Computed values

Crystal	Space group	System	Method	Remark	Result
Zr2Zn	I4/mmm	-	r2SCAN	-	E_form -0.20 eV atom⁻¹
Li6BP(PO4)2	Pm, monoclinic	(001) slab	r2SCAN+rVV10	-	γ_surf 0.14 J m⁻²
NaSbSe2	C2/c, monoclinic	-	r2SCAN	-	static εr 29.9
BiScS3	Pnma, orthorhombic	-	HSE06	-	theoretical direct gap Eg^dir 2.69 eV
SrLaC4	P2/c	-	r2SCAN	-	net magnetization 0.00 μB/atom
GaAlSb2	R3m	-	r2SCAN+rVV10	-	atomic volume 28.8 A^3/atom
ordered Ge0.5Si0.5O2	I-4, tetragonal	-	r2SCAN	-	shear modulus 25 GPa; Young's modulus 58 GPa
Y9CdTaMo5O32	P2, monoclinic	-	PBEsol	-	net magnetization 0.00 μB/atom
Cu2BeSiS4	I-4, tetragonal	temperature: 300	Boltzmann equation in the hybrid HSE06	-	HSE06 lattice thermal conductivity κ_lat at 300 K, averaged over x, y and z 6.8 W/m-K; lattice contribution to the thermal conductivity at 300 K, minimized over direction (Boltzmann equation, HSE06 hybrid functional) 6.66 W/m-K; ratio of κL along the most conductive direction to that along the least conductive at 300 K (Boltzmann transport, HSE06) 1.06; phonon ⟨Γ/ω⟩ at 300 K (HSE06, BTE) 2.40 %; relative coherence contribution to the lattice thermal conductivity at 300 K (BTE, HSE06) 2.15 %
K2NiP2	Cmcm, orthorhombic	-	r2SCAN	-	bulk modulus K 27 GPa
NiTi2O5	Cmcm, orthorhombic	(023) slab	r2SCAN+U	-	γ_surf 0.89 J m⁻²
Ba2PN3	Cmce	-	HSE06	-	theoretical energy gap 2.49 eV
AlMoO3	P-31m	-	r2SCAN	-	theoretical energy gap 1.65 eV
Rb2TlP7	P1, triclinic	(010) slab	r2SCAN+rVV10	-	γ_surf 0.20 J m⁻²
MgCoB4	Cmmm, orthorhombic	-	r2SCAN	-	atomic volume 8.4 A^3/atom
Mg2HfIr2Au	P4/mmm, tetragonal	-	r2SCAN	-	ρph(300 K) along the best-conducting direction (r2SCAN) 4.48 uOhm cm; ρ_max/ρ_min over crystal directions in r2SCAN 3.96; phonon-limited resistivity at 77 K from the Ziman formula (r2SCAN) 1.86 uOhm cm; temperature coefficient of the phonon-limited resistivity at 300 K in r2SCAN 0.347 % per K; electron transport lifetime τtr at 300 K (Drude model, r2SCAN) 18.3 fs; unscreened plasma frequency ωp from the r²SCAN functional 5.48 eV
KSrBi	Pnma, orthorhombic	-	r2SCAN	-	orientationally averaged coefficient of linear thermal expansion αL at 300 K from fully quasiharmonic r²SCAN calculations 23.0 ×10⁻⁶ K⁻¹; degree of cancellation of the positive thermal expansivity contribution by negative-γ phonon modes at T = 300 K (r2SCAN meta-GGA) 2 %; (∂T/∂P)_S at 300 K (r2SCAN) 19.4 K/GPa
CuBSeS	I2_12_12_1, orthorhombic	-	r2SCAN	-	E_form -0.31 eV atom⁻¹
Sr3Sc2Ir2O12	P4_2/n, tetragonal	-	r2SCAN	-	theoretical density 6.17 g/cm3; energy relative to competing phases 13 meV/atom; cohesive energy per atom 5.66 eV atom⁻¹
Rb2CdZn2GeTe6	P212121	(111) surface	r2SCAN	perhaps lowered by a distortion	γ_surf 0.17 J m⁻²
Sc2SbO2	I4/mmm	-	r2SCAN	-	shear modulus 35 GPa; Young's modulus 94 GPa
AgCuIn2S4	I-4	-	r2SCAN	-	theoretical energy gap 0.44 eV
Ra4Hg2SnBi	P4/mmm, tetragonal	-	r2SCAN with the coupling to phonons	-	linear specific heat coefficient at the r2SCAN level 18.07 mJ/(mol K²)
Zr8Tc	R-3	(10-10) surface	r2SCAN	-	γ_surf 1.72 J m⁻²